Calculated properties

Within GGA-PBE, an atomically thin sheet of WTiS₂Se₂ (remark: doubtful) is found to have a density of states at the Fermi level of 0.455 states/eV per atom.
Within PBEsol+D3(BJ), tetragonal ZnCdTe₂ (space group P4̄m2, tetragonal) (uniaxial [001] strain of -0.8%) is found to have a volume of 30 Å³ per atom.
trigonal Zn₄TeSSe₂ (space group P3m1, trigonal) was studied in r²SCAN, where its mean electron mass equals 0.15 electron masses.
Within r²SCAN, tetragonal Ga₃As₂Sb (space group I4̄m2, tetragonal) is found to have a calculated band gap of 0.4 eV.
monoclinic ZnCd₂MgO₄ (space group Cm, monoclinic) (under an applied pressure of 10 GPa) was studied in PET-OMAD-S (machine-learned potential), where its volume equals 13 Å³ per atom.
Within PET-OMAD-S (machine-learned potential), α-Li₃Sb is found to have a shear modulus (Hill average) of 23.10 GPa, a Young's modulus (Hill average) of 54.62 GPa, an elastic constant C11 of 73.64 GPa, an elastic constant C12 of 15.41 GPa, an elastic constant C13 of 1.56 GPa and an elastic constant C33 of 74.22 GPa.
Within GGA-PBEsol, an atomically thin sheet of MoSeTe (remark: doubtful) is found to have an electron affinity of 4.1 eV.
Within r²SCAN, tetragonal Al₆Ni₂PtRh₃ (space group P4mm, tetragonal) ((001) in-plane biaxial strain of -2.25%, no out-of-plane cell relaxation) is found to have a mean distance to the nearest neighbour of 2.503 Å, a shortest distance from Pt to its first shell of neighbours of 2.617 Å and a longest distance from Pt to its first shell of neighbours of 3.148 Å.
rhombohedral Co₃Fe₃Si₂ (space group R3m, rhombohedral) ((0001)-plane biaxial strain: +1%) was studied in MACE-MPA-0 (machine-learned potential), where its volume equals 11 Å³ per atom.
Within r²SCAN, trigonal K₄SbTaO₆ (space group P3, trigonal) is found to have an elastic constant C33 of 130.2 GPa, an elastic constant C44 of 2.94 GPa and a Poisson's ratio (Hill average) of 0.357.
Within GGA-PBE, orthorhombic PdMgF₄ (space group Cmmm, orthorhombic) ((010)-plane biaxial strain: +2%) is found to have a density of states within about 0.2 eV of the Fermi level of 0.895 states/eV per atom, an energy relative to the unstrained cell of 5.031 meV/atom and a mean in-plane stress, positive in tension of 3.273 GPa.
Experiment gives unstrained BN (h-BN, P63/mmc) a band gap of 6.1 eV. Within HSE06@PBE, w-BN (space group P63mc) (+3% uniaxial strain along [11-20], other dimensions held) is found to have a calculated band gap of 6.6 eV.
Within GGA-PBEsol, orthorhombic Mg₂Na₂CTe (space group Pmm2, orthorhombic) is found to have a calculated band gap of 0.0 eV.
Measurements on SnS (Pnma) find a band gap of 1.06 eV (single crystal, 300 K, indirect, XPS and IPES). rock-salt SnS (space group Fm-3m) was studied in GGA-PBE, where its calculated band gap equals 0.0 eV.
Within PET-OMat-S (machine-learned potential), rhombohedral Sn₂Au₃Co₃ (space group R3̄m, rhombohedral) (remark: doubtful: it relaxed to a cell whose proportions differ from the given one's by over 8%) is found to have a lowest optical phonon at the zone centre (negative if imaginary) of 44.75 cm⁻¹.
Within GGA-PBEsol, tetragonal Al₈Ru₄Y (space group I4/mmm, tetragonal) is found to have an energy of formation of -0.5 eV per atom.